{"formula": "InAl2GaO6", "sg": "R3", "xc": "SCAN", "remark": "doubtful: it includes the strain energy of another functional's geometry", "mixing enthalpy with respect to R3 InGa₃O₆ and R3 InAl₃O₆ [meV/atom]": -1.097}
{"formula": "InAlGa2O6", "sg": "R3", "xc": "PW91", "mixing enthalpy with respect to R3 InGa₃O₆ and R3 InAl₃O₆ [meV/atom]": -1.417}